MS0 gives a neutral selenium monovacancy (V(Se)) (site 2 of 3) in ordered ZnS0.25Se0.75 [P3m1] (32-atom supercell, referenced to the pure elements) (remark: doubtful: it includes the strain energy of another functional's geometry) a defect formation energy of 3.85 eV.
HSE06 predicts that neutral aluminum on the yttrium site (Al(Y)) in AlNi4Y [Cmmm] (36-atom supercell, referenced to the pure elements) (remark: doubtful: it includes the strain energy of another functional's geometry) has a defect formation energy of 1.81 eV.
r2SCAN gives neutral cobalt on the yttrium site (Co(Y)) in NiCoY2O6 [R-3] (40-atom supercell, referenced to the pure elements) a defect formation energy of 7.92 eV.
PBEsol+D3(BJ) gives a neutral Pd-on-U antisite in UPd2Al3 [P6/mmm, No. 191] (36-atom simulation cell, with respect to the elemental phases) (remark: not the ground state) a defect formation energy of 0.55 eV.
PBEsol predicts that a neutral sulfur monovacancy (V(S)) (next to 6 Sc) in ZrSc2S3 [P63/mmc] (36-atom supercell, referenced to the pure elements) has a defect formation energy of 3.84 eV.
r2SCAN predicts that neutral ruthenium on the aluminum site (Ru(Al)) in Al4NiPt2Ru [I4/mmm] (32-atom supercell, referenced to the pure elements) has a defect formation energy of 2.39 eV.
r2SCAN+SOC predicts that neutral tin on the yttrium site (Sn(Y)) in Sn3Y4 [I-43d] (28-atom host supercell, Y-rich regime) (remark: doubtful: it includes the strain energy of another functional's geometry) has a defect formation energy of 4.36 eV.
PBEsol predicts that a neutral rubidium monovacancy (V(Rb)) in KRbSb2S4 [C2] (32-atom supercell, referenced to the pure elements) has a defect formation energy of 3.32 eV.